crystal  case  theory  remark  C 1s core-level shift (CLS) referenced to C coordinated by 3 H and Al in the free AlMe3 molecule [eV]  initial-state C 1s CLS (ref.: C bonded to 3 H and Al in gas-phase TMA, AlMe3) [eV]  ΔBE_final(C 1s) vs. gas-phase AlMe3, C with 3 H and Al neighbours [eV]
bare monoclinic HfO2(001)  C atom (bonded to 3 H and Al; C-Al 1.95 Å) of intact adsorbed AlMe3, coverage 0.95 per nm²  r²SCAN ΔSCF on r²SCAN+rVV10 geometries  not checked against measurements; the surface is metastable, as it has a lower form; at best metastable, as a reacted form is lower  -1.00  -0.07  -0.93